DFT results

| crystal | space group | system | theory | remark | result |
|---|---|---|---|---|---|
| quartz (silicon dioxide) | P3₂21, trigonal | complex formed by C on the Si site and Ge on the Si site (C_Si–Ge_Si), charge -1, spin 1/2, about C1 symmetry, nucleus: O with 1 C at 1.40 Å and 1 Si at 1.62 Å, 4.07 Å from the atom with the most spin | r²SCAN on HSE06 geometries | this charge is never the stable one | ¹⁷O quadrupolar coupling constant C_Q -9.55 MHz; Voronoi atomic spin population ρ 0.020 electrons |
| θ-Al2O3 | C2/m | vacancy of Al next to a vacancy of O, charge +1, spin 1, on the Al site with 4 O at a mean 1.77 Å and the O site with 3 Al at a mean 1.83 Å, about C1 symmetry, nucleus: O with 2 Al at 1.89 to 1.90 Å, with the most spin | r²SCAN on HSE06 geometries | - | ¹⁷O quadrupolar coupling constant C_Q -14.9 MHz; Voronoi atomic spin population ρ 0.870 electrons |
| IGZO | P2/m, monoclinic | Fe on the Ga site (Fe_Ga), Ga and Zn ordered in rows, charge +1, spin 2, about Cs symmetry, nucleus: O with 1 Fe at 1.83 Å and 2 Zn at 2.00 Å, 1.83 Å from the atom with the most spin | HSE06 hybrid DFT | the sign means little, as η is near 1 | ¹⁷O quadrupolar coupling constant C_Q -3.87 MHz; EFG asymmetry parameter η 0.90 |
| hafnia | Pca2₁, orthorhombic | complex formed by C on the O site and an O vacancy (C_O–V_O), charge -1, spin 1/2, on the O site with 3 Hf at a mean 2.10 Å and the O site with 4 Hf at a mean 2.18 Å, about C1 symmetry, nucleus: O with 3 Hf at 2.03 to 2.15 Å, 3.24 Å from the atom with the most spin | r²SCAN on HSE06 geometries | this charge is never the stable one; the electron may be partly the host's own | ¹⁷O quadrupolar coupling constant C_Q 1.40 MHz; Voronoi atomic spin population ρ 0.047 electrons |